{"formula": "Ge5Sb2Te5", "sg": "Cm", "xc": "r2SCAN+D4", "E_f [eV/atom]": -0.02}
{"formula": "Cr2CoB2", "sg": "No. 71", "xc": "DFT (r2SCAN)", "rigidity modulus [GPa]": 186, "Young's modulus of elasticity [GPa]": 443}
{"formula": "Mn4O5(OH)3", "sg": "P1", "xc": "r2SCAN+U", "E_f [eV/atom]": -1.67}
{"formula": "YCoTe", "sg": "No. 216", "xc": "r2SCAN+rVV10", "rigidity modulus [GPa]": 60, "Young's modulus of elasticity [GPa]": 153}